When a Zn atom (bonded to 4 O at 1.93 to 2.07 Å) in amorphous InGaZnO4 (defect-free, quenched sample 8) is calculated with r²SCAN with semicore states (remark: such values missed their lab check; a learned potential made the glass), the quadrupole coupling C_Q of ⁶⁷Zn is 19.8 MHz.